| compound | space group | functional | result |
|---|---|---|---|
| Fe(SO4)2 | #12 | r²SCAN+U+rVV10 shifted to the HSE06 gap | RI at 589 nm (along b) 1.80; principal refractive index at 589 nm (axis inclined 37° to c) 2.15; refractive index at 589 nm in a direction 30° from the a axis 3.54 |
| CaLa2RuO6 | P21/c | r2SCAN | La quadrupolar coupling constant CQ (absolute value) 62.8 MHz; position of the highest-frequency peak in the lanthanum NQR spectrum 13.4 MHz; main component Vzz of the EFG tensor at Ru 16.6 ×10²¹ V/m²; quadrupole asymmetry parameter for ruthenium 0.93; Ru quadrupolar coupling constant CQ (absolute value) 184 MHz; position of the highest-frequency peak in the ruthenium NQR spectrum 49.2 MHz |
| ThCoSi3 | #107 | r2SCAN | plasma energy 3.70 eV; rms Fermi velocity ⟨v_F²⟩^(1/2) 5.29 ×10⁵ m/s; λ × ρ0 20.8 ×10⁻¹⁶ Ω m²; smallest principal plasma frequency 2.56 eV; Drude plasma energy (maximum over directions) 4.15 eV; figure of merit ρλ along the optimal transport axis 17.6 ×10⁻¹⁶ Ω m² |
| KCaInCl6 | P-31c | r²SCAN+rVV10 | Bader volume averaged over K sites 21.6 Å^3; Bader volume averaged over Ca sites 13.2 Å^3; Bader volume averaged over In sites 13.6 Å^3; Bader volume averaged over Cl sites 35.0 Å^3 |
| KBa2TcO6 | #14 | HSE06 | theoretical Eg^dir 2.67 eV; theoretical fundamental gap including spin–orbit effects 2.57 eV |
| C2H8CaN8O6 | #15 | r²SCAN+rVV10 | DOS effective mass md* of the conduction band 16 m_0; 300 K effective density of conduction-band states NC 1.6e+21 cm⁻³; gap to the next-higher conduction band 0.00 eV; hole eff. mass 9.6 m_0; effective hole mass for density of states calculations 6.5 m_0; effective density of states for holes at T = 300 K 4.2e+20 cm⁻³ |
| RbPbIO6 | #182 | r2SCAN | elastic stiffness C11 128 GPa; elastic stiffness C12 78.9 GPa; elastic stiffness C13 17.5 GPa; elastic stiffness C33 38.9 GPa; elastic stiffness C44 13.2 GPa |
| Cs2Sr2USe6 | C2/m | r²SCAN+rVV10 | energy above the convex hull 68 meV per atom; atomisation energy per atom 4.22 eV per atom; ρ 4.70 g/cm3; formation enthalpy with spin-orbit coupling -1.721 eV per atom |